methylated amorphous SiO2 (a model of SiOCH), with 2.8 Si-CH3 and 1.4 OH per nm², tricarbonyl(trimethylenemethane)ruthenium adsorbed on a full inhibitor layer of (tert-butyl)(dimethylamino)dimethylsilane (bound by SiMe2(tBu)(NMe2) + H* → SiC6H15* + C2H7N; 0.7 per nm²), 1.45 nm² cell / ωB97M-V//r2SCAN+rVV10 (remark: not checked against measurements; one patch of a glass that a learned potential made; the slab may have a lower form) / non-dissociative adsorption energy (negative if bound) -0.63 eV
bare TiN(100), bis(ethylcyclopentadienyl)ruthenium adsorbed on a full inhibitor layer of 2,2,6,6-tetramethyl-3,5-heptanedione (enol) (bound by Hthd → C11H19O2* + ½ H2; 1.7 per nm²), 1.78 nm² cell / r2SCAN+rVV10 (remark: not checked against measurements; its electronic state is in doubt) / non-dissociative adsorption energy (negative if bound) -0.72 eV
non-crystalline HfO2 with 6.7 surface OH groups per square nanometer, (cyclopentadienyl)tris(dimethylamido)hafnium adsorbed on a full inhibitor layer of 1-hexyne (bound by BuCCH + OH* → C6H9* + H2O; 5.0 per nm²), surface cell area 1.19 nm² / ωB97M-V//r2SCAN+rVV10 (remark: not checked against measurements; one patch of a glass that a learned potential made) / non-dissociative adsorption energy (negative if bound) -0.96 eV
bare W(110), tetrakis(dimethylamido)molybdenum adsorbed on a full inhibitor layer of butanethiol (bound by BuSH → C4H9S* + ½ H2; 6.1 per nm²), 1.48 nm² cell / rev-vdW-DF2//r2SCAN+rVV10 (remark: not checked against measurements) / non-dissociative adsorption energy (negative if bound) -0.39 eV